Calculations on the gas-phase dissociative ionization e⁻ + Cu(acac)(CO) → Cu(CO) + acac⁺ (rearranged) + 2 e⁻ (acac: acetylacetonato) with r2SCAN-D4//ωB97X-D3(BJ) (remark: not checked against measurements) yield a 0 K thermochemical limit for the reaction of 13.02 eV.
With RPBE//r2SCAN+rVV10, we obtain for the reaction Cl* + H* → HCl(g) (recombinative desorption) at the two atoms of one dimer (Ge-Cl and Ge-H) on otherwise clean Si(001)-2×1, with its top three layers of Ge (lateral cell area of 2.36 nm²) (remark: not checked against measurements) a reaction energy ΔEr to the isolated products of 1.23 eV, a surface reaction energy excluding product desorption of 1.51 eV and an E_des of the gaseous product of -0.28 eV.
Calculations on breakdown of CH2C(O)CHCCH already adsorbed on molybdenum (110) into CH2C(O)CHC* and CH* with harmonic transition-state theory on r2SCAN+rVV10//rev-vdW-DF2 (remark: the same calculation in rev-vdW-DF2 missed its lab check on barriers) yield a log10(kf/s⁻¹) at 200 °C of 4.8, a log10(kf/s⁻¹) at 300 °C of 6.3, a log10(kf/s⁻¹) at 400 °C of 7.4 and a log10 kb (s⁻¹ per site, unit coverages) at 300 °C of 1.6.
Calculations on gaseous GaMe3(NCMe)⁻ (doublet, anion of: (acetonitrile)trimethylgallium) with ωB97X-D3(BJ) yield a zero-point energy of 4.103 eV.
With r²SCAN, we obtain for interstitial H at the Σ3 (111)[1-10] symmetric tilt grain boundary in CsCl-type RuAl (3.24 solute atoms per nm²) a nearest-neighbor H-Ru distance (shortest) of 1.68 angstrom, a nearest-neighbor H-Al distance (shortest) of 1.91 angstrom, a hydrogen solute charge by Bader partitioning of -0.51 e and a change in grain boundary normal expansion with respect to the clean boundary of 0.07 angstrom.
With PBEsol + Boltzmann transport, we obtain for fcc Al(111) under a monolayer of hexagonal BN (slab cell with in-plane area A = 111 Å^2) (remark: the same calculation in r2SCAN missed its lab check) a diffuse scattering fraction 1 - p (0 for specular scattering) of 0.489 and a thickness-normalised excess resistivity Δρ·d for one surface of a thick film of 4.37 μΩ cm nm.
Calculations on the gas-phase reaction Al(CH3O)I2 → AlHI2 + HCHO with transition-state theory on CCSD(T)//PBE0-D3(BJ) with Lindemann falloff (remark: the same calculation in ωB97M-V missed its lab check on main-group rates; the saddle lies below the separated products) yield a log10 of the rate constant in s⁻¹ at 300 °C in 100 Pa of N2 of -4.3.
With LAK + Landauer transport, we obtain for the asymmetric 64° grain boundary (-2 1 -15)/(6 -3 5) in D022 Al3Ti (remark: the same calculation in r2SCAN missed its lab check on pure metals' clean boundaries; a form of nearly equal energy has another resistance) a resistance–area product (RA) of 2.85 fΩ m², a R̄ (incident from (-2 1 -15) grain) of 58.9 %, a R̄ (incident from (6 -3 5) grain) of 60.3 % and a Landauer conductance per unit area of 0.2088 ×10¹⁵ S/m².
With HSE06 (partly with r2SCAN force constants) + T-matrix and Boltzmann transport, we obtain for V_P in zincblende aluminum phosphide (defect charge +1, carrier-phonon scattering not included) (remark: the same calculation in r2SCAN missed its lab check on dopants that give free carriers; the defect's scattering is probably a little low; a lower structure may have been missed; this charge state may not be the stable one; rough, as an atom is too loosely held to be harmonic) a lattice thermal conductivity κL (300 K, 1e17 defects/cm³) of 104 W/(m·K), a phonon heat conductivity for 1 × 10¹⁸ defects per cubic centimetre at 300 K of 98.9 W/(m·K), a lattice thermal conductivity κl (300 K, 1e19 defects/cm³) of 75.9 W/(m·K), a phonon thermal conductivity at 300 K and a defect density of 1 × 10²⁰ cm⁻³ of 34.0 W/(m·K) and a lattice thermal conductivity κL (300 K, 1e21 defects/cm³) of 10.1 W/(m·K).
Calculations on an N atom (bonded to 2 C and Hf, and to Hf of the surface; N-C 1.48 to 1.49 Å, N-Hf 2.35 Å, N-surface Hf 2.16 Å) of intact adsorbed Hf(NMe2)4 on fluorinated monoclinic HfO2(-111), with 18.3 F per nm² (coverage 0.76 per nm²) with r2SCAN ΔSCF on r2SCAN+rVV10 geometries (remark: not checked against measurements; the surface is metastable, as it has a lower form; a bond of the surface opens) yield a ΔEB(N 1s) vs. N bonded to 2 C and 1 Hf in Hf(NMe2)4(g) of 2.48 eV, an initial-state component of the N 1s XPS chemical shift with respect to N bonded to 2 C and Hf in gaseous tetrakis(dimethylamido)hafnium of 3.51 eV and a final-state (FS) term of the N 1s CLS vs. N coordinated by 2 C and Hf in a free TDMAH molecule of -1.03 eV.
Calculations on the Al self-interstitial (Al_i) in α-alumina (charge +2, spin 1/2, about C3 symmetry, nucleus: O with 4 Al at 1.85 to 1.97 Å, 4.34 Å from the atom with the most spin, mean of 3 alike) with HSE (remark: this charge is never the stable one) yield an integrated p spin density inside the atomic PAW sphere of 0.002 electrons.
Calculations on the reaction FC6H4NH2 → C6H5FN* + H* (by N-H scission, opening one of the surface's Si-O bonds) on methylated amorphous SiO2 (a model of SiOCH), with 2.8 Si-CH3 and 1.4 OH per nm² (1.45 nm² cell, gas at 10 Pa) with transition-state theory on HSE06-D3(BJ)//r2SCAN+rVV10 (remark: r2SCAN+rVV10 missed its lab check on sticking probabilities; one patch of a glass that a learned potential made; the product can fall back, so it assumes a further step that takes 1 s; the slab may have a lower form) yield a log10 of net reaction events per site per second at 150 °C, disregarding competing reactions of -7.1, a log10 of net reaction events per site per second at 250 °C, disregarding competing reactions of -8.4, a log10 of net reaction events per site per second at 350 °C, disregarding competing reactions of -9.2 and a log10 of net reaction events per site per second at 450 °C, disregarding competing reactions of -9.9.
With PBE0-D3(BJ), we obtain for the gas-phase reaction SiMe3I → SiMe3 + I a reaction enthalpy for bond cleavage at 298 K of 333.5 kJ/mol and an entropy of reaction at 298 K and 1 bar of 136 J/(mol K).
With PBEsol on r2SCAN geometries, we obtain for substitutional Mn on the Nb site at the maximum of the generalized stacking fault energy (GSFE) curve for 1/2[1-11] slip on the (110) plane in niobium (Nb) [Im-3m] (remark: not checked against measurements; this method finds another magnetic state) an E_seg at the site nearest the fault plane, negative for binding of 0.053 eV and a segregation energy at the lowest-energy site near the fault (negative = bound) of -0.012 eV.
With r²SCAN, we obtain for manganese substituting for aluminum at the Σ5 (310)[001] symmetric tilt grain boundary in θ-CuAl2 (substituted for the most compressed Al atom, one solute atom per 0.91 nm² of grain boundary) (remark: not checked against measurements) a segregation energy E_seg (zero: solute substituting in bulk CuAl2, negative: bound) of 0.08 eV.
Calculations on the dissociation of IrO2F⁻ into IrOF and O⁻ in the gas phase with ωB97M-V//ωB97X-D3(BJ) (remark: not checked against measurements) yield a ΔE_diss(0 K) of 5.35 eV.